Computed values

Compound, Symmetry, Method, Bulk modulus B0 [GPa]
La3Y3IrGa2, P-62m, DFT (PBEsol), 61
LiWO3, P2_1/c, r2SCAN+rVV10, 120
KBa6TiRu4O18, P-3m1, r2SCAN+rVV10, 78
Zr3NbN4, Cmmm, r2SCAN meta-GGA, 275
Cr3Sb5O16, Cc, r2SCAN+U, 181
Fe3Rh2Ga, P4/mmm, r2SCAN meta-GGA, 204
Th3Pt3Sb4, I-43d, r2SCAN meta-GGA, 121
Y4Hf5N10, P2/m, r2SCAN meta-GGA, 194